Simulation summary

Ni3Pd [Fm-3m, No. 225] (2.5 GPa) was studied in MEAM (force field), where its volume per atom equals 11.9 A^3/atom. YAlN2 [P3m1, No. 156] was studied in DFT-LDA, where its electron band mass equals 0.30 m0. Within GGA-PBEsol, LaLuO3 [P3m1, No. 156] is found to have a frequency of the lowest Γ-point optical mode (negative values denote imaginary frequencies) of 100.0 cm-1. Within GGA-PBE, PtPdGeSi [Pmc2_1, No. 26] is found to have a heat of formation of -0.51 eV atom⁻¹.